Within PET-OMAD-S (machine-learned potential), Mg5ZnO6 in C2/m, No. 12 is found to have a volume of 9.4 Å³ per atom. IrRhCo2 in R-3m (+0.75% shear strain between [0001] and [1-100]) was studied in SevenNet-0 (machine-learned potential), where its energy relative to the unstrained cell equals 0.116 meV/atom and its shear stress equals 0.398 GPa. ordered In0.25Al0.75P in R3m, No. 160 was studied in mBJ, where its hole mass (harmonic mean over directions) equals 0.418 m_e. Within GGA-PBEsol, SnSi6Ge7 in R3m, No. 160 (+2% axial strain in the [0001] direction) is found to have a mean transverse strain of -0.333 %.